First-principles data

clean MgO(100), ordered monolayer of the amine C18H39N (R-NH2 → RNH2*, R = octadecyl), 4.55 molecules per nm², 2 per cell by rev-vdW-DF2 (remark: this kind of calculation missed its lab check; such changes were mostly too negative) => work function shift relative to the uncoated surface, from the vacuum potential step in the absence of band bending -1.51 eV
α-quartz SiO2(10-10) with 7.6 vicinal silanols per nm², ordered monolayer of the silanetriol C10H7F17O3Si (O-H* + R-Si(OH)3 → O-Si(OH)2R* + H2O, R = 1H,1H,2H,2H-perfluorodecyl), 2.55 molecules per nm², 2 per cell by optB88-vdW on rev-vdW-DF2 geometries (remark: this kind of calculation missed its lab check; such changes were mostly too negative; the silanes aren't cross-linked) => work function shift relative to the uncoated surface, from the vacuum potential step in the absence of band bending 0.21 eV
clean NiAl(110), ordered monolayer of the thiol C10H5F17S (R-SH → RS* + ½ H2, R = 1H,1H,2H,2H-perfluorodecyl), 2.47 molecules per nm², 2 per cell by BEEF-vdW on rev-vdW-DF2 geometries (remark: this kind of calculation missed its lab check; such changes were mostly too negative) => work function shift relative to the uncoated surface 0.15 eV
pristine (110) surface of rutile SnO2, ordered monolayer of the phosphonic acid C11H23O3P (R-PO(OH)2 → RPO3H* + H*, R = undec-10-enyl, H* on a surface anion), 3.11 molecules per nm², 2 per cell by optB88-vdW on rev-vdW-DF2 geometries (remark: this kind of calculation missed its lab check; sensitive to the slab's thickness; such changes were mostly too negative; a proton has passed between the heads, so the equation gives their average form) => work function shift relative to the uncoated surface, from the vacuum potential step in the absence of band bending -1.18 eV